Simulation summary

According to MVS, Cu2Si [P-62m] has a density of states within about 0.4 eV of the Fermi level of 0.234 states/eV per atom.
According to HISS, antimony substituting for selenium (site 2 of 4) in monoclinic Hf2 Se8 Ta1 Ti1 [P2/m] (1 of 16 replaced) has a density of states within about 0.4 eV of the Fermi level of 0.214 states/eV per atom.
According to HSE06, a neutral Pd vacancy (site 1 of 3) in Pd5Sn [Cmmm] (36-atom cell) has a density of states within about 0.4 eV of the Fermi level of 0.405 states/eV per atom.
According to PBEsol, Sr3Pd4Bi2Sb2 [P-3m1] has a density of states within about 0.4 eV of the Fermi level of 0.354 states/eV per atom, a shear modulus (Hill average) of 26.93 GPa, a Young's modulus (Hill average) of 70.79 GPa, an elastic constant C11 of 120.0 GPa, an elastic constant C12 of 61.10 GPa and an elastic constant C13 of 40.44 GPa.
According to SG4, rhombohedral Cl1 H1 Sc1 [R-3m] has a density of states within about 0.4 eV of the Fermi level of 0.243 states/eV per atom.
At the PBEsol level, rhombohedral Au1 Cu1 Mg4 Rh2 [R-3m] shows a density of states within about 0.4 eV of the Fermi level of 0.378 states/eV per atom.
At the TM level, F substituting for N (site 2 of 6) in HfZrTi4N6 [P3m1] (1 in 24) shows a density of states within about 0.4 eV of the Fermi level of 0.407 states/eV per atom.
At the r²SCAN+SOC level, a neutral Nb-on-Si antisite in Nb4C2SiSn [P-6m2] (32-atom cell) shows a density of states within about 0.4 eV of the Fermi level of 0.486 states/eV per atom.
According to PBEsol, tetragonal Nb1 Pt12 Ti3 [P4/mmm] has a density of states within about 0.4 eV of the Fermi level of 0.987 states/eV per atom.
At the HSE06 level, monoclinic Al12 Sr1 [C2/m] shows a density of states within about 0.4 eV of the Fermi level of 0.365 states/eV per atom.
According to HSE06, a neutral Ta-on-Nb antisite (site 3 of 4) in Ta4Nb4AsP7 [Cm] (32-atom cell) has a density of states within about 0.4 eV of the Fermi level of 0.128 states/eV per atom.
According to r2SCAN, rhenium substituting for indium in rocksalt InAs [Fm-3m] (1 of 16 replaced) (remark: doubtful) has a density of states within about 0.4 eV of the Fermi level of 0.424 states/eV per atom.
At the r2SCAN level, rhombohedral Ag2 Co3 Cu2 [R3m] shows a density of states within about 0.4 eV of the Fermi level of 0.571 states/eV per atom, a spin polarisation near the Fermi level of -53.67 % and a largest spin moment on one atom of 2.030 μB.
According to optB86b-vdW, hexagonal Co4 Cu9 Ru1 [P-6m2] has a density of states within about 0.4 eV of the Fermi level of 0.840 states/eV per atom, a spin polarisation near the Fermi level of -45.93 % and a largest spin moment on one atom of 1.493 μB.
According to AM05, α-Ta2C has a density of states within about 0.4 eV of the Fermi level of 0.297 states/eV per atom.
At the PBEsol level, cadmium substituting for cobalt in B2 CoAl (1 of 16 replaced) shows a density of states within about 0.4 eV of the Fermi level of 0.554 states/eV per atom, a spin polarisation near the Fermi level of 4.24 %, a net spin moment of the cell of 1.042 μB and a largest spin moment on one atom of 0.114 μB.
At the r2SCAN level, Ag substituting for Pd (site 2 of 3) in Ba2Pd4As3Bi [C222] (1 in 12) shows a density of states within about 0.4 eV of the Fermi level of 0.493 states/eV per atom.
At the r2SCAN level, a neutral Ta-on-Zn antisite in TaIrRhZn [I-4m2] (32-atom cell) shows a density of states within about 0.4 eV of the Fermi level of 0.367 states/eV per atom.
According to LDA, oxygen substituting for nitrogen in hexagonal Ir1 N3 Sr3 [P63/m] (1 of 12 replaced) has a density of states within about 0.4 eV of the Fermi level of 0.603 states/eV per atom.
According to HSE06, iodine substituting for selenium in rhombohedral Co3 Se2 Sn2 [R-3m] (1 of 8 replaced) (remark: doubtful: the run may have ended in a false, metastable or unconverged electronic or spin state) has a density of states within about 0.4 eV of the Fermi level of 0.163 states/eV per atom, a spin polarisation near the Fermi level of 19.26 %, a net spin moment of the cell of 16.95 μB and a largest spin moment on one atom of 1.769 μB.
At the HSE06 level, a neutral oxygen vacancy defect (3-fold site) in monoclinic O4 W1 Y1 [C2/c] (calculated in a cell of 24 atoms) (remark: doubtful: the average over energy may be far from the value at the Fermi level itself, and can even change the other way) shows a density of states within about 0.4 eV of the Fermi level of 0.103 states/eV per atom.
According to HSE06, gallium substituting for zinc (site 2 of 3) in orthorhombic Ba2 In3 Sn1 Zn4 [C222] (1 of 12 replaced) has a density of states within about 0.4 eV of the Fermi level of 0.328 states/eV per atom.
According to vdW-DF-cx, monoclinic Ag3 Te2 [P2] has a density of states within about 0.4 eV of the Fermi level of 0.485 states/eV per atom.
At the HSE06 level, platinum substituting for copper (next to 2 Ag and 10 Cu) in orthorhombic Ag2 Cu5 Ni1 [Pmmm] (1 of 20 replaced) shows a density of states within about 0.4 eV of the Fermi level of 0.265 states/eV per atom.